{"formula": "ZnGa3Ge2As3Te", "sg": "P-3m1", "xc": "r2SCAN+rVV10, harmonic", "minimum optical phonon frequency at q = 0 (r2SCAN, imaginary given as negative) [1/cm]": 17, "r2SCAN wavenumber of the highest optical mode at Γ excluding the non-analytical term [1/cm]": 265, "lowest wavenumber of the cell-doubling phonons calculated with r2SCAN (negative if imaginary) [1/cm]": 7, "r2SCAN most negative phonon frequency (0 if no imaginary modes) [1/cm]": 0, "ω_max (r2SCAN) [1/cm]": 268, "avg. phonon freq. (DFT, r2SCAN) [1/cm]": 167}
{"formula": "ordered Pb13Te0.5Se13.5", "sg": "I4/mmm", "xc": "r2SCAN, harmonic", "minimum optical phonon frequency at q = 0 (r2SCAN, imaginary given as negative) [1/cm]": -42, "r2SCAN wavenumber of the highest optical mode at Γ excluding the non-analytical term [1/cm]": 159, "r2SCAN most negative phonon frequency (0 if no imaginary modes) [1/cm]": -42, "ω_max (r2SCAN) [1/cm]": 161}
{"formula": "ScRh3Ge2", "sg": "Imma", "xc": "r2SCAN, harmonic", "minimum optical phonon frequency at q = 0 (r2SCAN, imaginary given as negative) [1/cm]": 38, "r2SCAN wavenumber of the highest optical mode at Γ excluding the non-analytical term [1/cm]": 308, "lowest wavenumber of the cell-doubling phonons calculated with r2SCAN (negative if imaginary) [1/cm]": -20, "r2SCAN most negative phonon frequency (0 if no imaginary modes) [1/cm]": -20, "ω_max (r2SCAN) [1/cm]": 329}
{"formula": "K2ZnZrSe3S", "sg": "Pm", "xc": "r2SCAN+rVV10, harmonic", "minimum optical phonon frequency at q = 0 (r2SCAN, imaginary given as negative) [1/cm]": 45, "r2SCAN wavenumber of the highest optical mode at Γ excluding the non-analytical term [1/cm]": 297, "lowest wavenumber of the cell-doubling phonons calculated with r2SCAN (negative if imaginary) [1/cm]": 26, "r2SCAN most negative phonon frequency (0 if no imaginary modes) [1/cm]": 0, "ω_max (r2SCAN) [1/cm]": 309, "avg. phonon freq. (DFT, r2SCAN) [1/cm]": 145}
{"formula": "ThMn7Pt24", "sg": "Pm-3m", "xc": "r2SCAN, harmonic", "minimum optical phonon frequency at q = 0 (r2SCAN, imaginary given as negative) [1/cm]": 69, "r2SCAN wavenumber of the highest optical mode at Γ excluding the non-analytical term [1/cm]": 215, "lowest wavenumber of the cell-doubling phonons calculated with r2SCAN (negative if imaginary) [1/cm]": 42, "r2SCAN most negative phonon frequency (0 if no imaginary modes) [1/cm]": 0, "ω_max (r2SCAN) [1/cm]": 216, "avg. phonon freq. (DFT, r2SCAN) [1/cm]": 131}
{"formula": "Tb4Ga13", "sg": "Im-3m", "xc": "r2SCAN, harmonic", "minimum optical phonon frequency at q = 0 (r2SCAN, imaginary given as negative) [1/cm]": 42, "r2SCAN wavenumber of the highest optical mode at Γ excluding the non-analytical term [1/cm]": 186, "lowest wavenumber of the cell-doubling phonons calculated with r2SCAN (negative if imaginary) [1/cm]": 34, "r2SCAN most negative phonon frequency (0 if no imaginary modes) [1/cm]": 0, "ω_max (r2SCAN) [1/cm]": 186, "avg. phonon freq. (DFT, r2SCAN) [1/cm]": 120}
{"formula": "CaTi4Sn3O12", "sg": "Pmmn", "xc": "r2SCAN, harmonic", "minimum optical phonon frequency at q = 0 (r2SCAN, imaginary given as negative) [1/cm]": 49, "r2SCAN wavenumber of the highest optical mode at Γ excluding the non-analytical term [1/cm]": 835, "lowest wavenumber of the cell-doubling phonons calculated with r2SCAN (negative if imaginary) [1/cm]": 31, "r2SCAN most negative phonon frequency (0 if no imaginary modes) [1/cm]": 0, "ω_max (r2SCAN) [1/cm]": 855, "avg. phonon freq. (DFT, r2SCAN) [1/cm]": 336}
{"formula": "CoAlO3", "sg": "R3c", "xc": "r2SCAN, harmonic", "minimum optical phonon frequency at q = 0 (r2SCAN, imaginary given as negative) [1/cm]": 299, "r2SCAN wavenumber of the highest optical mode at Γ excluding the non-analytical term [1/cm]": 733, "lowest wavenumber of the cell-doubling phonons calculated with r2SCAN (negative if imaginary) [1/cm]": 196, "r2SCAN most negative phonon frequency (0 if no imaginary modes) [1/cm]": 0, "ω_max (r2SCAN) [1/cm]": 752, "avg. phonon freq. (DFT, r2SCAN) [1/cm]": 489}
{"formula": "Rb2AgTbCl6", "sg": "Fm-3m", "xc": "r2SCAN+rVV10, harmonic", "minimum optical phonon frequency at q = 0 (r2SCAN, imaginary given as negative) [1/cm]": -54, "r2SCAN wavenumber of the highest optical mode at Γ excluding the non-analytical term [1/cm]": 317, "lowest wavenumber of the cell-doubling phonons calculated with r2SCAN (negative if imaginary) [1/cm]": -53, "r2SCAN most negative phonon frequency (0 if no imaginary modes) [1/cm]": -54, "ω_max (r2SCAN) [1/cm]": 317}
{"formula": "BaNb2O4", "sg": "Pbcm", "xc": "r2SCAN, harmonic", "minimum optical phonon frequency at q = 0 (r2SCAN, imaginary given as negative) [1/cm]": 33, "r2SCAN wavenumber of the highest optical mode at Γ excluding the non-analytical term [1/cm]": 682, "lowest wavenumber of the cell-doubling phonons calculated with r2SCAN (negative if imaginary) [1/cm]": 20, "r2SCAN most negative phonon frequency (0 if no imaginary modes) [1/cm]": 0, "ω_max (r2SCAN) [1/cm]": 682, "avg. phonon freq. (DFT, r2SCAN) [1/cm]": 352}
{"formula": "SrPdS2", "sg": "I41/amd", "xc": "r2SCAN+rVV10, harmonic", "minimum optical phonon frequency at q = 0 (r2SCAN, imaginary given as negative) [1/cm]": 66, "r2SCAN wavenumber of the highest optical mode at Γ excluding the non-analytical term [1/cm]": 346, "lowest wavenumber of the cell-doubling phonons calculated with r2SCAN (negative if imaginary) [1/cm]": 48, "r2SCAN most negative phonon frequency (0 if no imaginary modes) [1/cm]": 0, "ω_max (r2SCAN) [1/cm]": 346, "avg. phonon freq. (DFT, r2SCAN) [1/cm]": 193}
{"formula": "ScAsS", "sg": "Pnma", "xc": "r2SCAN, harmonic", "minimum optical phonon frequency at q = 0 (r2SCAN, imaginary given as negative) [1/cm]": 78, "r2SCAN wavenumber of the highest optical mode at Γ excluding the non-analytical term [1/cm]": 322, "lowest wavenumber of the cell-doubling phonons calculated with r2SCAN (negative if imaginary) [1/cm]": 39, "r2SCAN most negative phonon frequency (0 if no imaginary modes) [1/cm]": 0, "ω_max (r2SCAN) [1/cm]": 340, "avg. phonon freq. (DFT, r2SCAN) [1/cm]": 198}